Simulation summary

We ran DFT-LDA on V5OsSi2 (P-4m2) and found that its density of states within about 0.2 eV of the Fermi level is 0.503 states/eV per atom.
We ran BEEF-vdW on SnHf4S3Se7 (P3m1) and found that its calculated smallest direct gap is 1.120 eV.
When TiZr2HfO8 (C222) ((010) plane strained biaxially by +3%, remaining dimensions unchanged) is calculated with GGA-PBEsol (remark: without LO-TO splitting), the highest zone-center phonon is 732 cm⁻¹.
When Pb2Pd9Ge (P-3m1) is calculated with PET-OMat-S (machine-learned potential), the shear modulus (Hill average) is 41.62 GPa, the Young's modulus (Hill average) is 113.1 GPa, the elastic constant C11 is 199.1 GPa, the elastic constant C12 is 101.9 GPa, the elastic constant C13 is 98.41 GPa and the elastic constant C33 is 206.2 GPa.
We ran HSE on Gd3ZnO (R-3m) and found that its formation energy is -1.21 eV per atom.
We ran HISS on Al5Pt2Co2Rh (P4/mmm) (remark: doubtful) and found that its volume is 13.2 Å³ per atom.
We ran MS1 on CrHf8 (I4/mmm) and found that its density of states within about 0.2 eV of the Fermi level is 1.375 states/eV per atom.
We ran SevenNet-l3i5 (machine-learned potential) on CoTi6S2 (P-62m) and found that its volume is 14.3 Å³ per atom.
When U4B3C5 (Pmm2) ([100] axis strained uniaxially by +3.6%) is calculated with r²SCAN, the volume is 11.8 Å³ per atom.
When Ir3Ti5 (Im-3m) is calculated with PET-OMat-S (machine-learned potential), the volume is 15.2 Å³ per atom.
We ran GGA-PBEsol on Y6Fe4AgAu (I4/mmm) and found that its transverse speed of sound in a polycrystal is 1.988 km/s and its elastic Debye temperature is 245.0 K.
When Cr5B3 (I4/mcm) (+0.75% biaxial strain in the (001) plane) is calculated with SCAN+rVV10, the density of states within about 0.4 eV of the Fermi level is 0.741 states/eV per atom, the energy relative to the unstrained cell is 1.931 meV/atom and the mean in-plane stress, positive in tension is 4.779 GPa.